DFT results

formula	space group	system	theory	calculated minimum direct energy gap [eV]	experiment
wurtzite AlN	P6$_3$mc	under biaxial strain of -1% in the (10$\bar{1}$0) plane	GW (G0W0@PBE)	5.730	unstrained AlN (2H, P63mc): band gap = 6.2 eV (300 K)